First-principles data

Within r2SCAN+U, Ra2CoF6 (I4/mmm, No. 139) is found to have a largest atomic moment of 2.59 μB, a magnetisation of 0.00 T and a lead of parallel spins over the best other order of -32 meV per magnetic atom.
Within r²SCAN, NaTaN2 (R-3m, No. 166) is found to have a shear modulus of 107 GPa and a Young's modulus of 258 GPa.
Within HSE06, KInP2 (C222_1, No. 20) is found to have a calculated least direct gap of 2.25 eV.
Eu2SF2 (P-3m1, No. 164) was studied in r2SCAN+rVV10, where its net magnetic moment equals 2.8 μB/atom.
BaSF (Cmce, No. 64) was studied in r²SCAN, where its net magnetic moment equals 0.0 μB/atom.
Ba5SrO2(CO4)2 (C2, No. 5) (gap: HSE06, wavelength: 589, thickness: 500) was studied in an independent-particle absorption spectrum (r2SCAN, shifted to HSE06's gap), where its calculated height of the onset of absorption above the band gap equals 0.21 eV, its refractive index at 589 nm equals 1.89 and its birefringence at 589 nm equals 0.016.
Within r²SCAN, KScS2 (R-3m, No. 166) is found to have a net magnetic moment of 0.0 μB/atom.
Na2H(BH4) (Pmc2_1, No. 26) was studied in PBEsol, where its rise of pressure for each kelvin at fixed volume and 300 K by PBEsol equals 2.43 MPa/K.
Within r2SCAN+rVV10, Li2CaTa2O7 (I4/mmm, No. 139) is found to have a bulk modulus of 123 GPa.
half-Heusler TiNiGe (F-43m, No. 216) was studied in r²SCAN, where its formation energy equals -0.7 eV/atom.
Within r²SCAN, KCu3V4O12 (Im-3, No. 204) is found to have a net magnetic moment of 0.0 μB/atom.
Within r2SCAN+rVV10, Rb4AuCl5 (C2/m, No. 12) is found to have a density of 4.04 g/cm³, an energy above competing phases of 35 meV/atom and a cohesive energy of 3.25 eV/atom.